When V₂Cu (Fmmm) (+2.4% biaxial strain in the (001) plane, other dimensions held) is calculated with PBEsol, the mean Fermi velocity is 3.186 10⁵ m/s, the energy relative to the unstrained cell is 16.29 meV/atom and the mean in-plane stress, positive in tension is 8.507 GPa.
When TiPtIn (P6̄2m) is calculated with MACE-MPA-0 (machine-learned potential), the formation energy is -0.57 eV/atom.
We ran PET-OMAD-S (machine-learned potential) on Sn2Mg2SSe3 (P3m1) (remark: without LO-TO splitting) and found that its highest zone-center phonon is 345 cm-1.
We ran r2SCAN+D3(BJ) on C₄H₂N₄S₄ (C2/c) (at 4.5 GPa) (remark: doubtful) and found that its hole mass (harmonic mean over directions) is 2.228 m_e.
We ran PBEsol on Ba₂IrRhAs₂F₂ (P4̄m2) and found that its formation energy is -1.89 eV/atom.
When WMo2Si2C5 (P3m1) is calculated with r²SCAN, the reflectance at 589 nm is 41.43 %, the refractive index at 589 nm is 2.714, the refractive index at 193 nm is 1.915 and the extinction coefficient at 193 nm is 1.692.
When Na₃AuTe₂ (I4₁32) (+1.2% uniaxial strain along [111]) is calculated with r²SCAN, the volume is 30.5 Å³/atom.
When Ti₃MnFe₂ (P4/mmm) is calculated with AM05, the spin polarisation near the Fermi level is -29.99 %.